First-principles data

* orthorhombic Cu2GeSe3 in Imm2: MGGAC density of states N(E) averaged over approximately EF ± 0.4 eV 0.138 states/eV per atom
* HfTi4MoN6 in C2/m: OFR2 density of states N(E) averaged over approximately EF ± 0.4 eV 0.411 states/eV per atom
* Co6MoNb in Pmm2: r2SCAN+rVV10 density of states N(E) averaged over approximately EF ± 0.4 eV 0.854 states/eV per atom, electron spin polarization in an energy window around EF -41.00 %, maximum local spin moment 1.393 μ_B
* NbRhNi in Amm2, Ti substituting for Nb (next to 2 Nb, 4 Ni and 6 Rh), 12.5% Ti: optPBE-vdW density of states N(E) averaged over approximately EF ± 0.4 eV 0.743 states/eV per atom
* AlCu4Y2Ge3 in C222, Sb at the Ge position (Sb_Ge) (5-fold site), on 1 of 9 sublattice sites: v2-sregTM density of states N(E) averaged over approximately EF ± 0.4 eV 0.313 states/eV per atom
* MnFe3Se4 in P-42m, P substituting for Se, 1 in 16: GAM density of states N(E) averaged over approximately EF ± 0.4 eV 0.794 states/eV per atom, electron spin polarization in an energy window around EF -22.68 %, total spin moment ms of the cell 0.291 μ_B, maximum local spin moment 3.022 μ_B
* Nb4SnZr15C8N12 in Cm: DFT-HSE06 density of states N(E) averaged over approximately EF ± 0.4 eV 0.221 states/eV per atom
* Sn2Fe in I4/mcm, Rh at the Fe position (Rh_Fe), on 1 of 8 sublattice sites: HISS (remark: not the ground state) density of states N(E) averaged over approximately EF ± 0.4 eV 0.324 states/eV per atom, electron spin polarization in an energy window around EF -0.94 %, total spin moment ms of the cell 17.84 μ_B, maximum local spin moment 3.030 μ_B